Task: estimate the HSE06 result for a missing Si atom near the SiO<sub>2</sub>/4H-SiC(1-100) interface (0.2 Å from interface 2 inside the 4H-SiC, coordinated by 3 C and 1 O) (remark: one site in one model; a metastable level; a broken-symmetry spin state; this method missed its lab check).
Answer: (-1/-2) charge transition level above the VBM of 4H-SiC 2.20 eV, -1/-2 charge-transition level with respect to the 4H-SiC CBM, positive below it 0.94 eV, E(-1/-2) − E<sub>V</sub>, with E<sub>V</sub> of amorphous SiO<sub>2</sub> 4.70 eV and energy from the -1/-2 transition level up to the amorphous SiO<sub>2</sub> CBM 2.78 eV